Simulation summary

[RPBE] 2H-WS2 (P63/mmc), Mo on W's site next to interstitial H, 2H polytype, at the measured lattice, charge -1, Cs symmetry: bond length H-S (at the defect) = 1.476 Å
[r²SCAN] 2H-moly disulfide, H at an interstitial site paired with substitutional Se on the S site, 2H, exp. lattice, Q = 0, C1 point symmetry: bond length H-S (at the defect) = 1.398 Å, net spin moment = 1 μB